## layered hexagonal (held flat) AlN with Ca on 16.7% of the cation sites and Si on 16.7% of the cation sites, clamped to the wurtzite phase's (0001) plane at -2% biaxial strain, one quasi-random Al32Ca8Si8N48 cell
r2SCAN+rVV10 results
volume per cation site: 21.75 Å³
c/a ratio: 1.659
mean in-plane stress (positive if tensile): -19.1 GPa

## polar orthorhombic HfO₂ (space group 29) with cation-site Be at 3.12% and compensating O vacancies on 1.56% of the O sublattice, (111) film, εxx = εyy = -2%, single SQS cell (Hf₃₁BeO₆₃)
r2SCAN+rVV10 results
volume per cation site: 32.29 Å³
mean polar displacement of the anions from their fluorite sites: 0.285 Å
mean in-plane stress (positive if tensile): -8.8 GPa

## (Ba, Ta)-codoped t-Hf₀.₅Zr₀.₅O₂ (P42/nmc) with dopants on 3.12% and 6.25% of cation sites, respectively, cell and ions relaxed to zero stress, single Zr₁₅Hf₁₄Ta₂BaO₆₄ SQS cell
r2SCAN+rVV10 results
remark: the tetragonal cell is distorted, and is tetragonal only on average
volume per cation site: 34.17 Å³

## polar orthorhombic Hf₀.₅Zr₀.₅O₂ (space group 29) with cation-site Ba at 3.12% and compensating O vacancies on 1.56% of the O sublattice, (001) film, -2% biaxial strain, Zr₁₆Hf₁₅BaO₆₃ SQS cell, homogeneous polarization switching via Pbcm with O crossing the cation planes
r2SCAN+rVV10 results
volume per cation site (at the transition state): 32.75 Å³
calculated band gap (at the transition state): 4.11 eV

## Pca2₁ Hf₀.₅Zr₀.₅O₂ with Al on 6.25% and W on 3.12% of the cation sites, zero external stress, single Zr₁₅Hf₁₄Al₂WO₆₄ SQS cell, lowest-lying free (unconstrained) switching path found, 32-f.u. cell
r2SCAN+rVV10 results
remark: the saddle is unconfirmed
volume per cation site (at the transition state): 33.65 Å³
calculated band gap (at the transition state): 3.13 eV

## Pca2₁ Hf₀.₅Zr₀.₅O₂ with Al on 12.5% and Mo on 6.25% of the cation sites, cell and ions relaxed to zero stress, single Hf₁₃Zr₁₃Al₄Mo₂O₆₄ SQS cell
r2SCAN+rVV10 results
volume per cation site: 33.09 Å³
mean polar displacement of the anions from their fluorite sites: 0.189 Å

## Pca2₁ Hf₀.₅Zr₀.₅O₂ with Y on 6.25% and W on 3.12% of the cation sites, zero external stress, single Zr₁₅Hf₁₄Y₂WO₆₄ SQS cell, concerted ferroelectric switching via tetragonal geometry
r2SCAN+rVV10 results
volume per cation site (at the transition state): 34.00 Å³
calculated band gap (at the transition state): 3.25 eV